B₂GaLi₃O₆ (space group #2); r2SCAN; c_V(298 K) 0.897 kJ/(kg K)
gillespite II (BaFeO₁₀Si₄); r²SCAN+U; c_V(298 K) 0.562 kJ/(kg K)
ordered Ga₀.₇₅Al₀.₂₅Sb (space group #215); r²SCAN+rVV10; c_V(298 K) 0.259 kJ/(kg K)
C-type Lu₂O₇Si₂; r2SCAN; c_V(298 K) 0.361 kJ/(kg K)
Ga4SnSb2Se (space group I-42m); r²SCAN+rVV10; c_V(298 K) 0.264 kJ/(kg K)
BrNO₃ (space group #19); r²SCAN+rVV10; c_V(298 K) 0.582 kJ/(kg K)
CdC₂H₃PO₃·H₂O (space group #31); r²SCAN+rVV10; c_V(298 K) 0.703 kJ/(kg K)
Br₃Re (space group #166); r²SCAN+rVV10; c_V(298 K) 0.223 kJ/(kg K)
BiCePd (space group #216); r²SCAN+rVV10; c_V(298 K) 0.161 kJ/(kg K)
β-B₄LaO₁₂Sc₃ (space group #155); r2SCAN; c_V(298 K) 0.625 kJ/(kg K)
Ba₅ClO₁₅Re₃ (space group #185); r2SCAN; c_V(298 K) 0.309 kJ/(kg K)
C₃H₉AlO₉ (space group #148); r²SCAN+rVV10; c_V(298 K) 1.15 kJ/(kg K)
As₂CaO₆ (space group #193); r2SCAN; c_V(298 K) 0.539 kJ/(kg K)
AlAsSeZn (space group #160); r2SCAN; c_V(298 K) 0.370 kJ/(kg K)
BaO₉Si₃Sr₂ (space group #2); r2SCAN; c_V(298 K) 0.483 kJ/(kg K)
Ba₃O₅Sc₂Te (space group #123); r2SCAN; c_V(298 K) 0.335 kJ/(kg K)
CuDyS₂ (space group #62); r2SCAN; c_V(298 K) 0.319 kJ/(kg K)
BaCaMgSb₂ (space group #36); r²SCAN+rVV10; c_V(298 K) 0.269 kJ/(kg K)
CaSe₃Sr₂ (space group #164); r²SCAN+rVV10; c_V(298 K) 0.319 kJ/(kg K)
O₁₂Rb₂Si₄U (space group #2); r2SCAN; c_V(298 K) 0.453 kJ/(kg K)
BaZn2Si2O7 (space group Cmcm); r2SCAN; c_V(298 K) 0.484 kJ/(kg K)
NaCr3O8 (space group C2/m); r²SCAN+U; c_V(298 K) 0.698 kJ/(kg K)
BaMo₂O₁₁Se₂ (space group #36); r2SCAN; c_V(298 K) 0.451 kJ/(kg K)
Zn3In2F8 (space group C2/m); r²SCAN+rVV10; c_V(298 K) 0.501 kJ/(kg K)
Na2ZnBr4 (space group Pnma); r²SCAN+rVV10; c_V(298 K) 0.391 kJ/(kg K)
BaDy₂MnO₅ (space group #62); r²SCAN+U; c_V(298 K) 0.318 kJ/(kg K)
ordered Sr₀.₅Ca₀.₅Al₂O₄ (space group #44); r2SCAN; c_V(298 K) 0.663 kJ/(kg K)
Cs2LiPO4 (space group Cmc21); r2SCAN; c_V(298 K) 0.401 kJ/(kg K)
CdCsNdTe₃ (space group #63); r²SCAN+rVV10; c_V(298 K) 0.190 kJ/(kg K)
MgZn3O4 (space group Cm); r2SCAN; c_V(298 K) 0.547 kJ/(kg K)
BiCsRb₂ (space group #225); r²SCAN+rVV10; c_V(298 K) 0.193 kJ/(kg K)
FLaSe (space group #194); r2SCAN; c_V(298 K) 0.295 kJ/(kg K)